First-principles data

We ran r2SCAN on $\mathrm{N_{O}}$ in bixbyite In$_{2}$O$_{3}$ (neutral charge state with 1 unpaired electron) and found that its N–In distance (4th nearest In atom) is 2.44 Å and its spring constant along the line from nitrogen to the 4th closest indium atom is -0.1 eV/Å².

We ran HSE06 on $\mathrm{N_{P}}$ in cubic InP (space group F-43m) (neutral charge state) and found that its N–In interatomic distance (4 closest In neighbours) is 2.27 Å and its radial force constant k$_{r}$ between N and each of its 4 nearest In neighbours is 4.4 eV/Å².

When $\mathrm{N_{As}}$ in zinc-blende InAs (space group F-43m) (neutral charge state) is calculated with PBEsol, the N–In interatomic distance (4 closest In neighbours) is 2.28 Å.